gaseous P(SiH3)2⁻ (singlet, anion of: bis(silyl)phosphorus) was studied in ωB97X-D3(BJ), where its distance from central P to ligand Si equals 2.172 Å and its Si–P–Si angle equals 92 deg.
Within ωB97X-D3(BJ), gaseous P(SiH3)3 (name: tris(silyl)phosphine) is found to have a distance from central P to ligand Si of 2.231 Å and a Si–P–Si angle of 93 deg.